Calculated properties

compound  space group  case  functional  remark  result
cristobalite-like GeSe2  I-42d  interstitial P  DD-RSH-CAM  this charge state isn't settled  shortest P–Se bond length, q = -2 2.19 Å; shortest P–Se bond length, q = -3 2.22 Å
monoclinic ZrO₂  -  (Fᵢ–Ge_Zr) defect complex, ground-state structure at each charge state q  DD-r²SCAN  not checked against measurements  lowest of the three principal elastic dipole components, charge -3, Fermi level pinned to the VBM (positive = lattice dilation) 11.7 eV; middle of the three eigenvalues of the elastic dipole P, charge state q = -3, Fermi level pinned at the VBM, P > 0 for expansion 18.1 eV; most positive principal value of the elastic dipole tensor for charge state -3, Fermi level pinned at the VBM (positive for an expansive defect) 28.1 eV
diamond (C)  -  Y_C center, ground-state structure at each charge state q  HSE  the spin is unsure  lowest of the three principal elastic dipole components, charge +1, Fermi level pinned to the VBM (positive = lattice dilation) 34.4 eV; middle of the three eigenvalues of the elastic dipole P, charge state q = +1, Fermi level pinned at the VBM, P > 0 for expansion 48.0 eV; most positive principal value of the elastic dipole tensor for charge state +1, Fermi level pinned at the VBM (positive for an expansive defect) 64.0 eV
the reaction Mo(C6H6)(CO)3(g) + O3(g) → Mo(s) + C6H6(g) + 3 CO2(g)  -  -  RPBE//rev-vdW-DF2  this method missed its lab check, putting depositions too far uphill  ΔE_elec of reaction -8.78 eV; reaction free energy at 200 °C with each gas at 1 bar -9.85 eV; reaction free energy at 300 °C with each gas at 1 bar -10.08 eV; reaction free energy at 400 °C with each gas at 1 bar -10.31 eV
an isolated pair of neutral O and P atoms  -  lowest electronic state found, relative to the separate atoms  scalar-relativistic LDA  not checked against measurements  interatomic potential energy U(r) at r = 0.8 Å 65.66 eV; interatomic potential energy U(r) at r = 0.9 Å 32.20 eV; interatomic potential energy U(r) at r = 1 Å 12.91 eV; interatomic potential energy U(r) at r = 1.1 Å 2.136 eV; interatomic potential energy U(r) at r = 1.2 Å -3.632 eV; interatomic potential energy U(r) at r = 1.3 Å -6.481 eV
bare Ru(0001)  -  reaction [I]* + Hf(NMe2)4 → NMe2* + [I]Hf(NMe2)3* (Hf(NMe2)4 = tetrakis(dimethylamido)hafnium) at a full inhibitor layer of iodoethane (bound by EtI → C2H4* + I* + ½ H2; 2.5 per nm²), less one molecule per cell,, 1.57 nm² cell, gas at 10 Pa  transition-state theory on r²SCAN+rVV10  not checked against measurements; the product can fall back, so it assumes a further step that takes 1 s; with estimated vibrations  log10(r_net / s⁻¹) per site at 150 °C, competing reactions neglected -6.8; log10(r_net / s⁻¹) per site at 250 °C, competing reactions neglected -9.3; log10(r_net / s⁻¹) per site at 350 °C, competing reactions neglected -11.0
the gas-phase reaction Li(iPrCp) → Li + iPrCp  -  -  a collision-limit estimate on r²SCAN-D4//PBE0-D3(BJ)  not checked against measurements  upper-bound log10 k(p→∞) at 200 °C, with k in s⁻¹ -18.7; upper-bound log10 k(p→∞) at 300 °C, with k in s⁻¹ -12.4; upper-bound log10 k(p→∞) at 400 °C, with k in s⁻¹ -8.0
B at the Σ5 (210)[001] symmetric tilt grain boundary in fcc Rh  -  one solute atom per 0.81 nm²  GGA-PBEsol  only its sign in r2SCAN was checked against measurements  Rice-Wang change in cleavage work per impurity atom (negative when embrittling), impurity at its minimum-energy site on either cleaved surface 0.25 eV
gas-phase dissociation Sb(NMe2) → Sb + NMe2  -  -  B2GP-PLYP-D3(BJ)//ωB97X-D3(BJ)  not checked against measurements; a ground state's spin is unsure  bond dissociation energy D_0 1.90 eV
the gas-phase reaction AlMeCl2(NMe3) → AlMeCl2 + NMe3  -  -  a collision-limit estimate on r²SCAN-D4//PBE0-D3(BJ)  not checked against measurements  upper-bound log10 k(p→∞) at 200 °C, with k in s⁻¹ 1.9; upper-bound log10 k(p→∞) at 300 °C, with k in s⁻¹ 4.8; upper-bound log10 k(p→∞) at 400 °C, with k in s⁻¹ 6.8
bixbyite Y₂O₃  -  (N_O–F_O) defect complex, charge 0, C1 symmetry, local vibrational mode: the only one  PBEsol at r²SCAN's lattice  its lab check passed, but had no case like this; may lie within the host's longitudinal optical band  harmonic wavenumber ν̃ 629 cm⁻¹
transition state for MoO₂Br₂ + SiF(OSiH₃)₃ → MoO₂BrF + SiBr(OSiH₃)₃ in the gas phase  -  singlet path; second reactant: a molecular model of a fluoride; surface modeled: silica  ωB97X-D3(BJ)  -  magnitude of ν_imag 72 cm⁻¹; Hirshfeld partial charge summed over the first reactant's atoms 0.10 e
amorphous indium zinc oxide with an atomic In:Zn ratio of 1:1  -  O atom (bonded to 2 In and 2 Zn; 3.57 Å from the defect) at an O vacancy holding one H (charge +1; as H on metal; the missing O was bonded to 4 In; nearest metals In at 2.1 Å, In at 2.1 Å, In at 2.4 Å, In at 2.5 Å and In at 3.6 Å)  r²SCAN  such values missed their lab check; a learned potential made the glass; the sign means little, as η is near 1  ¹⁷O quadrupole coupling C_Q (eQV_zz/h) 3.28 MHz; electric field gradient asymmetry parameter 0.99
MoSi₂  #139  unsupported Ø 1.28 nm nanowire with [001] axial orientation, made, wire stoichiometry Mo₂₅Si₅₀, 75 atoms in the 1D unit cell, temperature 300 K, axial current flow  RPBE on rescaled r²SCAN geometries  not checked against measurements; functionals differ widely on its moments; its moments gain little, and may vanish with more k-points; the k-mesh may miscount a channel  ballistic conductance G_b 6.14 G₀; conductance per unit cross-section in the ballistic limit 0.365 ×10¹⁵ S/m²; ballistic G/A as a fraction of the bulk value 2.80; conductivity ratio σ/σ_bulk assuming equal, constant relaxation times 1.73
single Pd adatom on monolayer MoS₂  -  before reaction with the surface  HSE06+D3(BJ)//r²SCAN+rVV10  the same calculation in r2SCAN+rVV10 missed its lab check  E_b = E_slab + E_atom − E_slab+atom 2.28 eV
gas-phase reaction CoCp(CO) + Si(NH2)(OSiH3)3 → CoH(NHSi(OSiH3)3)Cp(CO)  -  second reactant: a molecular model of an amino group on oxide; surface modeled: silicon oxynitride  ωB97M-V//ωB97X-D3(BJ)  -  quantum tunnelling correction factor at 100 °C from the Eckart model for the singlet pathway's highest transition state 2.2; quantum tunnelling correction factor at 200 °C from the Eckart model for the singlet pathway's highest transition state 1.6; quantum tunnelling correction factor at 300 °C from the Eckart model for the singlet pathway's highest transition state 1.4; quantum tunnelling correction factor at 400 °C from the Eckart model for the singlet pathway's highest transition state 1.3